Simulation summary

Ba3Co(CN)3 (space group P63/m) by r²SCAN -> cell volume per atom 20.6 Å³ per atom
Sc3IrAg2 (space group Cmmm) by r²SCAN -> cell volume per atom 18.7 Å³ per atom
CaPt6P2 (space group Pa-3) by r²SCAN -> cell volume per atom 16.9 Å³ per atom
Sr3Ge2O7 (space group I4/mmm) by r2SCAN+rVV10 -> cell volume per atom 12.1 Å³ per atom